Simulation summary

## Pt8Zn2Sb in No. 12
r²SCAN results
calculated energy gap including spin-orbit interaction: 0.00 eV

## Ba2Pt3AuGe4 in P-4m2
r²SCAN results
calculated energy gap including spin-orbit interaction: 0.00 eV

## Ta4Mo3 in C2/m
r²SCAN results
calculated energy gap including spin-orbit interaction: 0.00 eV

## V2CoPt8 in No. 12
r²SCAN results
calculated energy gap including spin-orbit interaction: 0.00 eV

## Nb2PtTe6 in No. 12
r²SCAN+rVV10 results
calculated energy gap including spin-orbit interaction: 0.00 eV

## Ti3PdPt2 in Cmmm
r²SCAN results
calculated energy gap including spin-orbit interaction: 0.00 eV

## Co3Pt in No. 139
r²SCAN results
calculated energy gap including spin-orbit interaction: 0.00 eV

## BaScAu in P4/nmm
r²SCAN results
calculated energy gap including spin-orbit interaction: 0.00 eV

## PbSb2Po4 in R-3m
HSE06 results
calculated energy gap including spin-orbit interaction: 0.00 eV

## Ti2NbIr in No. 225
r²SCAN results
calculated energy gap including spin-orbit interaction: 0.00 eV

## Hg5TeSe4 in P3m1
HSE06 results
calculated energy gap including spin-orbit interaction: 0.00 eV

## Bi2Cu2ScO4Se2 in No. 139
r²SCAN+rVV10 results
calculated energy gap including spin-orbit interaction: 0.00 eV

## Au4InAl in No. 12
r²SCAN results
calculated energy gap including spin-orbit interaction: 0.00 eV

## NbNiSb in No. 62
r²SCAN results
calculated energy gap including spin-orbit interaction: 0.00 eV

## Ni14GaSn in P4/mmm
r²SCAN results
calculated energy gap including spin-orbit interaction: 0.00 eV

## AlTa7N8 in No. 225
HSE06 results
calculated energy gap including spin-orbit interaction: 0.00 eV

## Hf2TiAl3 in No. 194
r²SCAN results
calculated energy gap including spin-orbit interaction: 0.00 eV

## BaAu4Bi4 in No. 137
r²SCAN+rVV10 results
calculated energy gap including spin-orbit interaction: 0.00 eV

## Ba3Fe2PtO9 in No. 164
r²SCAN+U results
calculated energy gap including spin-orbit interaction: 0.00 eV

## Ta4Nb2C5 in No. 12
r²SCAN results
calculated energy gap including spin-orbit interaction: 0.00 eV

## BaMgSnSb2 in No. 36
r²SCAN+rVV10 results
calculated energy gap including spin-orbit interaction: 0.00 eV

## TaV5Mn6 in Cmmm
r²SCAN results
calculated energy gap including spin-orbit interaction: 0.00 eV

## Cu2SnTe3 in Imm2
r²SCAN+rVV10 results
calculated energy gap including spin-orbit interaction: 0.00 eV

## CaIr4In2Sn4 in No. 121
r²SCAN results
calculated energy gap including spin-orbit interaction: 0.00 eV

## Pt4InBi12 in No. 204
r²SCAN+rVV10 results
calculated energy gap including spin-orbit interaction: 0.00 eV

## Sc11Pt4In9 in No. 65
r²SCAN results
calculated energy gap including spin-orbit interaction: 0.00 eV

## OsO2 in No. 136
HSE06 results
calculated energy gap including spin-orbit interaction: 0.00 eV

## TiV4W in No. 216
r²SCAN results
calculated energy gap including spin-orbit interaction: 0.00 eV

## Pd4Te in No. 43
r²SCAN results
calculated energy gap including spin-orbit interaction: 0.00 eV

## La2Ni4IrGe3 in No. 115
r²SCAN results
calculated energy gap including spin-orbit interaction: 0.00 eV

## Lu6FeSb2 in No. 189
r²SCAN results
calculated energy gap including spin-orbit interaction: 0.00 eV

## PtCuSi in No. 216
r²SCAN results
calculated energy gap including spin-orbit interaction: 0.00 eV